DFT results

When PtNi3Pb4 in R3m is calculated with MACE-MPA-0 (machine-learned potential), the volume is 19.9 Å3/atom.